compound & symmetry & system & functional & result \\
\hline
rhombohedral MgAl$_{2}$Se$_{4}$ & R$\bar{3}$m, No. 166 & Se interstitial ($\mathrm{Se_{i}}$) & the study of a defect in DD-RSH-CAM (with r2SCAN+rVV10's lattice and size correction) & E$_{A}$ − E$_{VBM}$ of the defect (DD-RSH-CAM) 2.05 eV; distance of the deepest charge transition level from the closer band edge, calculated with DD-RSH-CAM 0.69 eV \\
cinnabar-type HgTe & - & Hg antisite on the Te site ($\mathrm{Hg_{Te}}$) & the study of a defect in DD-RSH-CAM (with r2SCAN+rVV10's lattice and size correction) & E$_{A}$ − E$_{VBM}$ of the defect (DD-RSH-CAM) 0.70 eV; distance of the deepest charge transition level from the closer band edge, calculated with DD-RSH-CAM 0.15 eV \\
zincblende GaAs & - & As vacancy defect ($\mathrm{v_{As}}$) & the study of a defect in DD-RSH-CAM (with r2SCAN's lattice and size correction) & E$_{A}$ − E$_{VBM}$ of the defect (DD-RSH-CAM) 1.14 eV; DD-RSH-CAM energy separation between the deepest anion vacancy level and the nearer band edge 0.61 eV; E$_{C}$ − E$_{D}$ (DD-RSH-CAM) 0.61 eV \\
orthorhombic Cu$_{2}$MoO$_{4}$ & Fddd, No. 70 & Nb incorporated on the Mo sublattice ($\mathrm{Nb_{Mo}}$) & the study of a defect in DD-RSH-CAM (with r2SCAN's lattice and size correction) & E$_{A}$ − E$_{VBM}$ of the defect (DD-RSH-CAM) 2.35 eV; distance of the deepest charge transition level from the closer band edge, calculated with DD-RSH-CAM 1.57 eV \\
tetragonal AgGa$_{2}$AsSe$_{2}$ & I$\bar{4}$m2, No. 119 & As antisite on the Se site ($\mathrm{As_{Se}}$) & the study of a defect in DD-RSH-CAM (in r2SCAN+rVV10's lattice) & E$_{A}$ − E$_{VBM}$ of the defect (DD-RSH-CAM) 0.88 eV; distance of the deepest charge transition level from the closer band edge, calculated with DD-RSH-CAM 0.26 eV \\
monoclinic Cu$_{2}$Al$_{2}$Se$_{3}$S & C2, No. 5 & Cd incorporated on the Al sublattice ($\mathrm{Cd_{Al}}$) & the study of a defect in DD-RSH-CAM (with r2SCAN's lattice and size correction) & E$_{A}$ − E$_{VBM}$ of the defect (DD-RSH-CAM) 1.05 eV; distance of the deepest charge transition level from the closer band edge, calculated with DD-RSH-CAM 1.05 eV \\
monoclinic HgZn$_{2}$Te$_{3}$ & Cc, No. 9 & interstitial N atom ($\mathrm{N_{i}}$) & the study of a defect in DD-RSH-CAM (with r2SCAN+rVV10's lattice and size correction) & E$_{A}$ − E$_{VBM}$ of the defect (DD-RSH-CAM) 1.43 eV; distance of the deepest charge transition level from the closer band edge, calculated with DD-RSH-CAM 0.38 eV \\
orthorhombic SiAs$_{2}$ & - & interstitial O atom ($\mathrm{O_{i}}$) & the study of a defect in DD-RSH-CAM (with r2SCAN+rVV10's lattice and size correction) & E$_{A}$ − E$_{VBM}$ of the defect (DD-RSH-CAM) 1.46 eV; distance of the deepest charge transition level from the closer band edge, calculated with DD-RSH-CAM 0.13 eV \\
rhombohedral BaSrO$_{2}$ & R$\bar{3}$m, No. 166 & interstitial F atom ($\mathrm{F_{i}}$) & the study of a defect in DD-RSH-CAM (on r2SCAN's structures) & E$_{A}$ − E$_{VBM}$ of the defect (DD-RSH-CAM) 2.32 eV; distance of the deepest charge transition level from the closer band edge, calculated with DD-RSH-CAM 2.32 eV \\
orthorhombic InAsSe & Pnma, No. 62 & Se interstitial ($\mathrm{Se_{i}}$) & the study of a defect in DD-RSH-CAM (with r2SCAN+rVV10's lattice and size correction) & E$_{A}$ − E$_{VBM}$ of the defect (DD-RSH-CAM) 1.18 eV; distance of the deepest charge transition level from the closer band edge, calculated with DD-RSH-CAM 0.15 eV \\
Sb16Se21S3 & P-1 & interstitial H & the study of a defect in DD-RSH-CAM (on r2SCAN+rVV10's structures) & E$_{A}$ − E$_{VBM}$ of the defect (DD-RSH-CAM) 1.01 eV; distance of the deepest charge transition level from the closer band edge, calculated with DD-RSH-CAM 0.42 eV; E$_{C}$ − E$_{D}$ of interstitial hydrogen (DD-RSH-CAM) 0.42 eV \\
trigonal Bi$_{4}$GeS$_{7}$ & P$\bar{3}$m1, No. 164 & Na incorporated on the Ge sublattice ($\mathrm{Na_{Ge}}$) & the study of a defect in DD-RSH-CAM (with r2SCAN+rVV10's lattice and size correction) & E$_{A}$ − E$_{VBM}$ of the defect (DD-RSH-CAM) 0.53 eV; distance of the deepest charge transition level from the closer band edge, calculated with DD-RSH-CAM 0.51 eV \\